Simulation summary

r2SCAN+rVV10 predicts that Ba4HfS6 in R-3c (at 600 K) has a cubic forces at classical thermal displacements percent of harmonic of 25, a four phonon percent of heat carrying phonons scattering of 8 and a tunnelling percent of conductivity of 23. r2SCAN predicts that Ca2SF2 in P-3m1 (at 600 K) has a frequency below which heat is carried in 100 nm grains (50%) of 116 cm-1 and a frequency below which heat is carried in 100 nm grains (90%) of 234 cm-1. r2SCAN and HSE06 predicts that CaMg₂MnS₄ in I4/mmm, no. 139 has a highest polar longitudinal frequency of 393 cm-1. r2SCAN gives Sr2PdO4 in Pbam a highest polar longitudinal frequency of 594 cm-1.